At the DFT-LDA level, In₂LiS₄ in Fd-3m shows a ρ of 4.18 g/cm^3, a ΔE vs. competing phases of 135 meV/atom and an electronic DOS g(E_F) of 0.94 per eV per atom.
According to r²SCAN, the (11-20) surface of TaNbN2 in P-6 has a surface formation energy of 2.88 J/m^2.
According to strained cells' stresses (r²SCAN), ZnMg₅Sb₂As₂ in P3m1 (temperature: 300, bands: hse06, carriers: electrons, doping: 19) has a longitudinal elastic modulus (AMSET input) of 84 GPa.
According to PBE0, TlEr₂W₂O₁₂As in C2/c (remark: 4f moments left out) has a net magnetization of 0.00 μ_B/atom.
At the r²SCANh level, Ta₄TlLi₄Cs₇O₁₆ in P1 shows a calculated band gap of 4.89 eV.
According to r²SCAN, Ti₂ScB₂N₂ in P-6m2 has a calculated band gap of 0.00 eV.
According to r²SCAN, Lu₂Pb₄O₇ in Iba2 has a net magnetization of 0.00 μ_B/atom.
At the HSE level, lithium vanadium disulfide in P6₃/mmc shows a calculated smallest direct gap of 1.64 eV.
According to HSE, As₂O₂S in Pc has a calculated band gap of 3.27 eV.
At the r²SCAN level, V2W in Fd-3m shows an E_f of -0.05 eV atom⁻¹.
At the r²SCAN, from the optical spectrum level, AgCu₇ in Pmmm shows an ω_p,intra of 8.58 eV.
At the r²SCAN+rVV10 level, In6Ga2SeS7 in R3m shows a max. AOFM for longitudinal acoustic waves of 853.50 10⁻¹⁵ s³/kg, a largest Brillouin scattering figure of merit n⁷p²/ρv of 1681 10⁻⁹ m² s/kg, a pressure coefficient of the mean refractive index of 63.96 10⁻³ per GPa and a stress-optical constant C_max of 102.96 per TPa.
At the r²SCAN+U level, CuTlO in P2₁2₁2₁ shows a net magnetization of 0.00 μ_B/atom.
According to a learned potential, on a structure that the potential relaxed and DFT didn't, Pt₁₀Bi₇O₂₄ in P1 has a MLIP-relaxed volume (no DFT relaxation) of 12.85 Å^3/atom, a MLIP formation energy (MLIP-relaxed structure, no DFT relaxation) of -0.789 eV atom⁻¹ and an energy relative to competing phases from a machine-learning potential, on a geometry optimized with the potential but not with DFT of 64 meV/atom.
According to r²SCAN+rVV10, SnTiS₄ in P-3m1 has a calculated smallest direct gap of 0.81 eV.
According to r²SCAN, MgScB₄ in Pmmm has a shear modulus μ of 168 GPa and an E of 382 GPa.